Simulation summary

With DD-RSH-CAM, we obtain for the point defect Rh_La in rhombohedral LaAlO3 a nearest-neighbor Rh-O distance (charge state -3) of 2.42 Å and a Rh dopant offset from the lattice site at q = -3 of 0.47 Å.
Calculations on Rh on Nb's site in B-Nb2O5 (C2/c) with r²SCAN yield a nearest-neighbor Rh-O distance (charge state +2) of 1.81 Å, a Rh dopant offset from the lattice site at q = +2 of 0.20 Å, a nearest-neighbor Rh-O distance (charge state +1) of 1.80 Å, a Rh dopant offset from the lattice site at q = +1 of 0.18 Å, a nearest-neighbor Rh-O distance (charge state -1) of 1.89 Å and a Rh dopant offset from the lattice site at q = -1 of 0.21 Å.